Computed values

PET-OMAD-S (machine-learned potential) gives KSn2Cl5 (space group I4/mcm) (at 4 GPa) a volume of 23 Å³/atom.
PBE predicts that NbVW2Ge4Si4 (space group Pmmm) (+6.75% shear strain between [010] and [100]) has a density of states within about 0.4 eV of the Fermi level of 0.302 states/eV per atom, an energy relative to the unstrained cell of 15.11 meV/atom and a shear stress of 5.388 GPa.